Calculated properties

spinel nickel orthogermanate / DFT-PBEsol / magnetic moment 0.57 μB/atom
Sr2MnCdO2Se2 [Cm] / DFT-HSE06 / magnetic moment 0.00 μB/atom
NbCoGa2 [P4/mmm], uniaxial [100] strain of -3%, laterally clamped / HSE12s / magnetic moment 0.39 μB/atom
LiRuF6 [P312], (0001)-plane biaxial strain: +2.4% / DD-RSH-CAM / magnetic moment 0.38 μB/atom
PrNiB2 [Amm2] / DFT-r2SCAN (remark: not the ground state) / magnetic moment 0.55 μB/atom
half-Heusler VNiSb, external pressure of 2.5 GPa / PBEsol+SOC / magnetic moment 0.66 μB/atom
MoPt2Ni [P4/mmm] / HSE12s / magnetic moment 1.03 μB/atom
Fe4Cu5 [I4/mmm] / DFT-HSE06 (remark: doubtful: it relaxed to a cell whose proportions differ from the given one's by over 8%) / magnetic moment 1.39 μB/atom
CaMn2Sb2 [P2_1/m], in the unit cell of CaMn2Bi2 / DFT-HSE06 (remark: doubtful: it relaxed to a cell whose proportions differ from the given one's by over 8%) / magnetic moment 1.99 μB/atom
CuCrO2 [Cmcm], -1.5% uniaxial strain along [100] / DFT-HSE06 / magnetic moment 0.00 μB/atom
Fe2Ta2TeSe5 [Pm] / rev-vdW-DF2 (remark: not the ground state) / magnetic moment 0.48 μB/atom
ZrSc2Fe3Pt6 [C2/m] / DFT-PBEsol / magnetic moment 0.61 μB/atom
LuNiGa [P-6m2], in the unit cell of LaNiGa / optPBE-vdW / magnetic moment 0.00 μB/atom
MnVCo6Si4 [C2/m], in the unit cell of MnVCo6Ga4 / DFT-r2SCAN / magnetic moment 0.83 μB/atom
CoMn2Ni [P4/mmm] / DFT-PBEsol (remark: not the ground state) / magnetic moment 0.61 μB/atom
MnSb2 (manganese diantimonide) [I4/mcm] / HISS / magnetic moment 1.32 μB/atom